First-principles data

[PET-OMAD-S (machine-learned potential)] Ti4CN3 (Pmmm): Voigt–Reuss–Hill shear modulus = 181.6 GPa, Young's modulus (Voigt–Reuss–Hill average) = 447.5 GPa, VRH Poisson's ratio = 0.232, polycrystalline P-wave velocity = 9.806 km s⁻¹, transverse acoustic velocity vT in polycrystalline form = 5.793 km s⁻¹, elastic-constant Debye temperature TD = 904.8 K